Task: estimate the TM result for orthorhombic Al6CuRu3 (Amm2).
Answer: electronic density of states near the Fermi level (within about 0.2 eV) 0.348 states/eV per atom

Q: What does DFT (r2SCAN) give for the (11-20) face of trigonal NiCo3Ru2 (P3m1) (5.2 Å thin film)?
A: The electron work function is 4.5 eV.

Task: estimate the r2SCAN+D3(BJ)-ATM result for the (010) face of monoclinic VHfO4 (P2/c) (15.3 Å thin film) (remark: doubtful: it includes the strain energy of another functional's geometry).
Answer: surface energy γ 1.2 J m⁻²

Q: What does SOGGA give for monoclinic AuAgPt3 (Cm)?
A: The calculated electronic band gap is 0.0 eV.

Q: What does PET-OMat-S (machine-learned potential) give for orthorhombic Ga3AlIrCo3 (Pmmm)?
A: The enthalpy of formation is -0.4 eV atom⁻¹.

Task: estimate the r2SCAN+D3(BJ)-ATM result for a neutral Ca interstitial (Ca_i) in tetragonal Ga4InAu3Ca2 (P-4m2) (supercell size: 30 atoms, reference: pure elements).
Answer: formation energy 1.4 eV

Q: What does PET-OMat-S (machine-learned potential) give for triclinic Co6W3Ta (P1)?
A: The incompressibility is 251 GPa.

Task: estimate the DFT (PBEsol) result for Ba3Mg3Cu2Au (P-6).
Answer: V/N 28 Å³/atom

Q: What does DFT (r2SCAN) give for orthorhombic NiV2Ta (Ama2)?
A: The electronic density of states near the Fermi level (within about 0.4 eV) is 1.214 states/eV per atom and the energy of mixing ΔE_mix (reference states: Ta3Ni and V3Ni, both in space group Pm-3n) is 32.43 meV/atom.

Q: What does r2SCAN+D3(BJ) give for a freestanding sheet of monoclinic WNbS2Se2 (C2/m) (1-layer slab)?
A: The enthalpy of formation is -0.9 eV atom⁻¹.

Q: What does DFT (LDA) give for the (110) face of tetragonal MoNb4 (I4/m) (5.1 Å thin film)?
A: The electron work function is 3.6 eV.

Q: What does DFT (r2SCAN) give for a Cu substitutional on Zn (Cu_Zn) (8-fold site) in hexagonal Zn4Mg6Ba (P-6m2) (1 in every 12 substituted)?
A: The electronic density of states near the Fermi level (within about 0.4 eV) is 0.402 states/eV per atom.